compound; system; theory; remark; log₁₀ of the net reaction rate per surface site (s⁻¹) at 150 °C, side reactions ignored; log₁₀ of the net reaction rate per surface site (s⁻¹) at 250 °C, side reactions ignored; log₁₀ of the net reaction rate per surface site (s⁻¹) at 350 °C, side reactions ignored
hydroxylated monoclinic HfO2(-111), with 2.3 terminal OH and 2.3 bridging OH per nm²; "reaction Hf(NMe2)4 → Hf(NMe2)3* + NMe2* (Hf(NMe2)4 = tetrakis(dimethylamido)hafnium) at a full inhibitor layer of aniline (bound by aniline + OH* → C6H6N* + H2O; 4.6 per nm²), 1.31 nm² cell, gas at 10 Pa"; transition-state theory on rev-vdW-DF2//r2SCAN+rVV10; "not checked against measurements; from a constrained structure, not a true saddle; the final products' energy is unknown; the inhibitors move aside, over an unknown barrier; with estimated vibrations"; -149.7; -122.8; -104.5